DFT results

When InZn₃CuS₅ (P1) is calculated with HSE06, the calculated largest energy gap near the Fermi level is 2.188 eV and the calculated energy gap between occupied and unoccupied states is 2.188 eV.